DFT results

We ran r²SCAN on monoclinic LiBF₄ (lithium tetrafluoroborate) [No. 9] and found that its shear modulus is 2.9 GPa and its Young's modulus is 7 GPa.
We ran r²SCAN on hexagonal Li₂W₂P₃Cl [No. 194] and found that its shear modulus is 53.1 GPa and its Young's modulus is 134 GPa.
When monoclinic RbMn₃O₆ [No. 15] is calculated with r²SCAN+rVV10, the shear modulus is 30 GPa and the Young's modulus is 78 GPa.
We ran r²SCAN+rVV10 on KAuTe2 [P4/mbm] (no spin) and found that its shear modulus is 11 GPa and its Young's modulus is 29 GPa.
We ran r²SCAN on B2 MnRh and found that its shear modulus is 64 GPa and its Young's modulus is 172 GPa.
When orthorhombic KCuNpS₃ [No. 63] is calculated with r²SCAN, the shear modulus is 20.5 GPa and the Young's modulus is 52 GPa.
When rhombohedral TlBiPo₂ [No. 166] is calculated with r²SCAN+rVV10, the shear modulus is 19 GPa and the Young's modulus is 48 GPa.
When hexagonal close-packed rhenium (nonmagnetic calculation) is calculated with r²SCAN, the shear modulus is 182 GPa and the Young's modulus is 472 GPa. When Re (P63/mmc) is measured, the shear modulus is 180 GPa (polycrystal) and the Young's modulus is 462 GPa (298 K).
When hexagonal BaAuP [No. 194] is calculated with r²SCAN, the shear modulus is 38 GPa and the Young's modulus is 94 GPa.
We ran r²SCAN on half-Heusler ZrRhBi and found that its shear modulus is 57 GPa and its Young's modulus is 150 GPa.
We ran GGA-PBE on orthorhombic Ti₃PO₂ [No. 63] and found that its shear modulus is 79 GPa and its Young's modulus is 206 GPa.
We ran r²SCAN+U on orthorhombic perovskite terbium cobaltite and found that its shear modulus is 110 GPa and its Young's modulus is 282 GPa.
When cubic N₄Te₃ [No. 225] is calculated with r²SCAN+rVV10, the shear modulus is 2 GPa and the Young's modulus is 5 GPa.
When trigonal Rb₂PdC₂ [No. 164] is calculated with r²SCAN, the shear modulus is 14 GPa and the Young's modulus is 38 GPa.
We ran r²SCAN on Sc3ZnB4 [P-6m2] and found that its shear modulus is 55.1 GPa and its Young's modulus is 145 GPa.
We ran GGA-PBE on Re3Ir [P63/mmc] and found that its shear modulus is 205.4 GPa and its Young's modulus is 518 GPa.
When monoclinic KLaPt₂S₆ [No. 12] is calculated with r²SCAN, the shear modulus is 11 GPa and the Young's modulus is 29 GPa.
We ran r²SCAN on orthorhombic MoOsSi [No. 62] and found that its shear modulus is 120 GPa and its Young's modulus is 313 GPa.
When rhombohedral Hf₂ReTc₃ [No. 166] is calculated with r²SCAN, the shear modulus is 39 GPa and the Young's modulus is 110 GPa.
When U2Hf [P63/mmc] (no spin) is calculated with r²SCAN, the shear modulus is 79.6 GPa and the Young's modulus is 194 GPa.
When cubic Na₆OTe₂ [No. 225] is calculated with r²SCAN+rVV10, the shear modulus is 13 GPa and the Young's modulus is 32 GPa.
We ran r²SCAN on tetragonal Mo₂FeB₂ (molybdenum iron boride) [No. 127] and found that its shear modulus is 186 GPa and its Young's modulus is 460 GPa.
When orthorhombic Na₅I₄Cl [No. 36] is calculated with GGA-PBE, the shear modulus is 5.8 GPa and the Young's modulus is 15 GPa.
We ran r²SCAN on β-WB [Cmcm] and found that its shear modulus is 208.9 GPa and its Young's modulus is 525 GPa. As measured, WB (Cmcm) has a Young's modulus of 608 GPa (β, orthorhombic Bf CrB-type).